{"compound": "Co-Ir-Pt compound Co2IrPt2", "space_group": "P41212", "method": "r²SCAN", "E_f [eV atom⁻¹]": -0.02}
{"compound": "Li-Os-Sn compound LiOsSn4", "space_group": "I4/mcm", "method": "r²SCAN", "E_f [eV atom⁻¹]": -0.12}
{"compound": "lithium metathioborate", "space_group": "I-42d", "method": "r²SCAN+rVV10", "E_f [eV atom⁻¹]": -0.93}
{"compound": "Ta3WC3", "space_group": "R-3m", "method": "r²SCAN", "E_f [eV atom⁻¹]": -0.54}